Computed values

| formula | space group | system | measured | method | result |
|---|---|---|---|---|---|
| CFe$_2$Ti$_3$V | #227 | - | - | DFT (r2SCAN) | volume 13 Å³ per atom |
| Ag$_2$O$_2$Se | #166 | - | - | DFT (r2SCAN) | formation energy -0.4 eV per atom |
| C1 Mn2 Si2 Tm1 | #123 | - | - | DFT (r2SCAN) | formation energy -0.4 eV per atom |
| Bi$_2$CdInNa | #10 | - | - | r2SCAN+rVV10 | volume 31 Å³ per atom |
| Nb6C | P-1 | no spin | - | DFT (r2SCAN) | volume 16 Å³ per atom |
| Mo7Si5 | P1 | - | - | the learned potential PET-MAD, at its own relaxed structure and not DFT's | volume in a learned potential, at its own relaxed structure 14.36 Å³ per atom; formation energy in a learned potential, at its own relaxed structures -0.263 eV per atom; energy above rivals in a learned potential, at its own relaxed structures 147 meV per atom |
| Ag3ZnO2 | P63/mmc | - | - | DFT (r2SCAN) | volume 13 Å³ per atom |
| CuMn$_2$Ni | #139 | (100)-oriented surface | - | DFT (r2SCAN) | surface energy 1.9 J/m² |
| CoP$_3$Si$_2$ | #44 | - | - | DFT-PBEsol | volume 17 Å³ per atom |
| Fe$_2$Hf$_3$Rh$_3$Sn$_3$ | #44 | - | - | DFT (r2SCAN) | largest atomic moment 2.31 μB; magnetisation 0.00 T; size of the spin polarisation at Fermi level 0.00 %; lead of parallel spins over the best other order -159 meV per magnetic atom |
| Ba3SrCu2Se4 | I-42m | - | - | DFT (r2SCAN) | net magnetic moment 0.0 μB per atom |
| BMnPt$_2$ | #160 | - | - | DFT (r2SCAN) | shear modulus 50 GPa; Young's modulus 138 GPa |
| CaFe$_4$O$_{12}$V$_2$ | #160 | - | - | r2SCAN+U | largest atomic moment 3.83 μB; magnetisation 0.00 T; lead of parallel spins over the best other order -202 meV per magnetic atom |
| AlGeMgN$_3$ | #4 | - | - | DFT (r2SCAN) | density 4.09 g/cm³; energy above competing phases 31 meV/atom; cohesive energy 4.93 eV/atom |
| delafossite CuFeO2 | R-3m | - | density = 5.52 g/cm³ (delafossite, calculated from cell of artificial material, X-ray density) | r2SCAN+U+rVV10 | density 5.56 g/cm³; energy above competing phases 23 meV/atom |
| AlNi$_2$ | #164 | - | - | DFT (r2SCAN) | formation energy -0.5 eV per atom |